Formula & Method & Remark & Thermodynamic threshold (T = 0 K) [eV] \\
\hline
the gas-phase dissociative ionization e⁻ + AlMe2(CH2SiMe3) → AlMe2⁺ + CH2SiMe3 + 2 e⁻ & B2GP-PLYP-D3(BJ)//ωB97X-D3(BJ) & not checked against measurements & 9.66 \\
the gas-phase dissociative electron attachment e⁻ + CuEt → Cu⁻ + C2H5 & PBE0-D3(BJ)//ωB97X-D3(BJ) & not checked against measurements & 0.96 \\